DFT-PBEsol predicts that Al substituting for Ga (14-fold site) in Rh2NiGa3 (P4/mmm) (1 in 12) has a D(E) averaged from about 0.4 eV below to about 0.4 eV above E_F of 0.454 states/eV per atom.